Task: estimate the r2SCAN+rVV10 result for a neutral Ti antisite on the Ta site (next to 12 Co, 2 Ta and 2 Ti) in orthorhombic TiTa₂NbCo₈ (Pmm2) (24 atoms/cell) (remark: doubtful).
Answer: density of states within about 0.4 eV of the Fermi level 1.077 states/eV per atom, spin polarisation near the Fermi level -4.05 %, net spin moment of the cell 22.11 μB and largest spin moment on one atom 1.579 μB